{"formula": "WIr2", "sg": "Cmcm", "case": "(001)-oriented surface", "xc": "r²SCAN", "work function [eV]": 5.18}
{"formula": "NaCl-type thorium mononitride", "case": "neutral N vacancy (VN), N-rich", "xc": "r²SCAN", "defect formation energy [eV]": 4.27}